Calculations on a (312) slab of cubic Mo (Im-3m) (miscut from (211), without reconstruction) with RPBE on rescaled PBEsol geometries (remark: not checked against measurements) yield a work function of 4.0 eV. Measurements on Mo (bcc, Im-3m) find a work function of 4.3 eV (polycrystal).
Calculations on the [In(OH)2(H2O)4]⁺(aq) → [In(OH)2(H2O)3]⁺(aq) step (octahedral → TBP, both in the singlet state) (water gained or lost referenced to the liquid) with LC-ωPBE-D3(BJ)/SMD//B3LYP-D4 with no outer waters (remark: not checked against measurements) yield a standard Gibbs energy change (ΔG°, 25 °C) of 7.3 kJ/mol.